Simulation summary

## HfO2(-111) (monoclinic, hydroxylated, 2.3 terminal OH + 2.3 bridging OH + 2.3 H2O per nm²), surface O atom (bonded to 2 H and Hf; donating an H bond to F; 0.2 Å above the adsorbate-free surface's top heavy atom) beside reacted HF (split into F (on Hf) and H (on O)), adsorbed at an areal density of 0.76/nm²
r2SCAN ΔSCF on r2SCAN+rVV10 geometries results
remark: its lab check passed, but had no case like this; other products may be lower
BE(O 1s) relative to E_vac of the surface prior to adsorption (single-line experimental calibration): 538.57 eV
oxygen 1s core-electron binding energy shift (ΔCEBE) from the same level in the substrate: 3.83 eV
initial-state component of the O 1s binding energy shift with respect to the substrate line: 1.85 eV
O 1s core-level shift from the substrate line (final-state part only): 1.98 eV